{"formula": "trigonal LaH₂I", "sg": "P3̄m1", "case": "+3.6% shear deformation between [112̄0] and [0001]", "xc": "vdW-DF3-opt2", "strain energy [meV atom⁻¹]": 0.738, "shear stress σs [GPa]": 0.312}
{"formula": "rhombohedral Ti₂Pt₂GeSi", "sg": "R3m", "case": "-1% isotropic strain within the (0001) plane", "xc": "HSE06 hybrid DFT", "calculated lowest direct bandgap [eV]": 2.063}